DFT results

Formula  Case  Method  Remark  ¹⁷O quadrupolar coupling constant C_Q [MHz]  EFG asymmetry parameter η
low-density non-crystalline InGaZnO₄ (mass density 4.75 g/cm³)  O atom (of a hydroxyl; neighbours Zn at 2.00 Å (which has 3 O), Zn at 2.04 Å (5 O); H at 0.968 Å; 0.97 Å from the defect) at interstitial H (charge -1; as a hydroxyl; nearest metals Zn at 2.5 Å, Zn at 2.5 Å, Zn at 3.2 Å, Ga at 3.6 Å and In at 3.6 Å)  HSE06 on r2SCAN geometries  such values missed their lab check; a learned potential made the glass; metals trap two of the electrons, and in HSE06 such forms are almost never as stable as charge +1  -6.97  0.36